{"compound": "CaMoO3", "space_group": "P-1", "method": "r2SCAN+U", "heat of formation [eV per atom]": -2.6, "measured": "CaMoO3 (Pnma): formation enthalpy = -299.4 kcal/mol (298 K)"}
{"compound": "tetragonal GaGeNb4", "space_group": "P4/mcc, No. 124", "method": "DFT-r2SCAN", "unscreened plasma frequency [eV]": 3.62, "root-mean-square Fermi velocity [×10⁵ m/s]": 3.71, "product of resistivity and mean free path [×10⁻¹⁶ Ω m²]": 14.7, "minimum plasma energy ħω_p [eV]": 2.98, "highest plasma frequency ωp in any direction [eV]": 4.65, "resistivity–mean free path product along the best axis [×10⁻¹⁶ Ω m²]": 8.68}
{"compound": "Al16Si2B6O37", "space_group": "C2/m", "method": "DFT-r2SCAN", "volume [Å³ per atom]": 10}
{"compound": "Tm3Cu4Sn4", "space_group": "Immm", "method": "DFT-r2SCAN", "n(Tm 5d) per atom summed over filled states": 2.2, "band center ε_5d − EF of occupied Tm states [eV]": -2.54, "n(Cu 3d) per atom summed over filled states": 9.7, "band center ε_3d − EF of occupied Cu states [eV]": -3.29, "n(Sn 5s) per atom summed over filled states": 1.3, "band center ε_5s − EF of occupied Sn states [eV]": -8.05}